Calculations on the gas-phase reaction InCp3 + H2O → InCp2(OH) + CpH with PBE0-D3(BJ) (remark: not checked against measurements) yield a ΔH_rxn at 298 K of 25.9 kJ mol⁻¹ and a ΔS(298 K, 1 bar) for the reaction of 8 J/(mol K).

Calculations on the gas-phase dissociative ionization e⁻ + TiCpH → TiH⁺ + Cp + 2 e⁻ with CCSD(T)//ωB97X-D3(BJ) (remark: not checked against measurements) yield a thermochemical threshold at 0 K of 11.26 eV.

With HISS + transition-state theory with r²SCAN prefactors, we obtain for interstitial H in amorphous In-Ga-Zn oxide (In:Ga:Zn = 5:1:3) (mean over sites) (remark: a learned potential made the glass; not checked against measurements) a log10 of the proton hop rate (s⁻¹) to another O, lowest-barrier hop, charge state +1, 100 °C of 3.2, a log10 of the proton hop rate (s⁻¹) to another O, lowest-barrier hop, charge state +1, 250 °C of 6.3 and a log10 of the proton hop rate (s⁻¹) to another O, lowest-barrier hop, charge state +1, 400 °C of 7.7.

Calculations on Si₃Ge:B (P-4m2, [B] = 3.8×10²⁰ cm⁻³, 3.12% of Ge sites) (atomically ordered alloy, neutral dopants on a regular lattice, r2SCAN cell of the dopant-free crystal, SOC off) with r²SCAN (remark: the same calculation in HSE06 missed its lab check) yield a calculated Eg(doped) − Eg(undoped), taken between host-like band edges of 0.005 eV.

With r²SCAN+rVV10, we obtain for a Si atom (in C3H9Si; bonded to 3 C, and to O of the surface) of reacted SiMe3(NHSiMe3) (split into C3H9Si (on O) and C3H10NSi (on Hf)) on clean monoclinic HfO₂(-111) surface (adsorbate coverage of 0.76 per nm²) (remark: other products may be lower) a length of the shortest silicon–carbon bond of 1.85 angstrom, a max. Si-C bond distance of 1.87 angstrom, an interatomic distance of the Si-O bond (adsorbate to substrate) of 1.66 angstrom and a height relative to the topmost heavy atom of the surface before adsorption of 1.7 angstrom.

Calculations on the reaction MoCl5 → MoCl4* + Cl* at a full inhibitor layer of butyl(dimethylamino)dimethylsilane (bound by SiMe2(nBu)(NMe2) + H* → SiC6H15* + C2H7N; 2.7 per nm²), less one molecule per cell, on amorphous Al2O3 with 7.2 OH per nm² (1.11 nm² cell) with optB88-vdW//r²SCAN+rVV10 (remark: not checked against measurements; an unconfirmed saddle; one patch of a glass that a learned potential made; the reference layer relaxed to a lower form; the slab has a lower form) yield a TS energy relative to separated reactants of -0.20 eV, an energy barrier with respect to the adsorbed state of 1.08 eV and an increase in TS energy caused by the inhibitor, relative to the uninhibited surface, each at its best site of 1.38 eV.

Calculations on the gas-phase ion-pair formation e⁻ + BCl2(OiPr) → BCl2⁻ + OiPr⁺ (rearranged) + e⁻ with r²SCAN-D4//ωB97X-D3(BJ) (remark: not checked against measurements) yield a thermochemical threshold at 0 K of 10.14 eV.

Calculations on a surface O atom (bonded to Zn and Ga, and to Si of the adsorbate; 0.5 Å below the adsorbate-free surface's top heavy atom) beside reacted SiH2Cl2 (split into ClH2Si (on O) and Cl (on Ga)) on a-InGaZnO₄ with OH coverage of 6.9 nm⁻² (adsorbate coverage of 0.86 per nm²) with r²SCAN+rVV10 (remark: one small patch, and a learned potential made the glass; the surface is metastable, as it has a lower form; other products may be lower) yield an interatomic distance between bonded O and Zn atoms of 1.94 angstrom, an interatomic distance between bonded O and Ga atoms of 2.01 angstrom and a substrate–adsorbate bond distance d(O–Si) of 1.63 angstrom.